First-principles data

crystal	case	functional	remark	ground-state QTAIM charge of F [e]	Q_Bader of F (final state, incl. core-hole charge) [e]	Bader electron gain ΔN of the adsorbate in response to core ionization (overestimates the transferred charge)
amorphous HfO2 surface with F at an areal density of 6.7 atoms/nm²	F atom (bonded to 4 Hf of the surface) of reacted NF3 (split into NO (with O from the slab, with no bond to the surface) and 3 × F (on Hf)), adsorbed at a surface density of 0.84 × 10¹⁴ per cm²	r2SCAN on r2SCAN+rVV10 geometries	one small patch, and a learned potential made the glass; the surface is metastable, as it has a lower form; other products may be lower	-0.80	-0.05	0.26